DFT results

r²SCAN + spin-orbit coupling run on La2RhSi3 [P6/mmm], r2SCAN structure finished: mean Fermi velocity = 4.40 ×10⁵ m/s
r²SCAN+rVV10 on r²SCAN geometries run on interstitial Mo in amorphous AlN, charge 0, mean over cells' lowest sites (remark: not checked against measurements; a learned potential made the glass) finished: solution energy (against bulk Mo) = 3.41 eV, solution energy (against a free Mo atom) = -2.58 eV
HSE06 ΔSCF on r²SCAN geometries run on alpha-Al2O3 [R-3c], C on Al's site next to C on O's site, charge +3, atom: C with 3 O at 1.38 to 1.52 Å and 1 C at 1.49 Å, part of the defect (remark: such values missed their lab check) finished: core-level C 1s binding-energy shift (relative to C on Al's site at charge +1) = -0.98 eV
GGA-PBEsol run on hydroxylated m-HfO2(-111) surface (OH coverage: 2.3 nm⁻² terminal, 2.3 nm⁻² bridging), band of the bend of OH bonded to two Hf (the highest in wavenumber of 5 such; one mode per cell) at the reacting site after the step O-H* + HfCl4 → O-HfCl3* + HCl, 1.3 nm² cell (remark: not checked against measurements; the product may have lower forms) finished: infrared intensity (per cell, field normal to the surface) = 0.4 km/mol
HSE run on diamond cubic silicon, H–vacancy defect pair (H_i–Va_Si), charge -1, spin 1, about C3v symmetry, nucleus: Si with 4 Si at 2.36 to 2.37 Å, 2.37 Å from the atom with the most spin, mean of 6 alike (remark: the ground state is unsure; the isotropic part lacks core polarization) finished: principal ²⁹Si hyperfine value (smallest in size) = -8.20 MHz, principal ²⁹Si hyperfine value (middle in size) = -9.06 MHz, principal ²⁹Si hyperfine value (largest in size) = -15.3 MHz
r²SCAN+rVV10 run on amorphous InGaZnO4 with 6.9 OH/nm², reaction O-H* + Ru(tmm)(CO)3 → O-Ru(CO)3(tmm·H)* (Ru(tmm)(CO)3 = tricarbonyl(trimethylenemethane)ruthenium) at a full inhibitor layer of butanethiol (bound by BuSH + OH* → C4H9S* + H2O; 5.2 per nm²), 1.16 nm² cell (remark: not checked against measurements; from a constrained structure, not a true saddle; one patch of a glass that a learned potential made; the slab has a lower form) finished: transition-state energy (relative to the separated reactants) = 4.48 eV, activation barrier (from the adsorbed state) = 5.03 eV, shift of the transition-state energy by the inhibitor (inhibited less uninhibited surface, each at its best site) = 4.19 eV
HSE06-D3(BJ)//r²SCAN+rVV10 run on clean Si(001)-2×1, with its top layer of P, neutral Sn atom on Si's site, 2.36 nm² cell (remark: r2SCAN+rVV10 missed its lab check; includes a rearrangement of the surface) finished: segregation energy from the ninth atomic layer to the third atomic layer (under a dimer row) (negative if favourable) = 0.45 eV
PBE0-D3(BJ)//ωB97X-D3(BJ) run on the gas-phase dissociative electron attachment e⁻ + Ir(MeCp)(cod) → Ir(MeCp)⁻ + cod, cod: 1,5-cyclooctadiene (remark: not checked against measurements) finished: thermochemical threshold energy at 0 K = 4.29 eV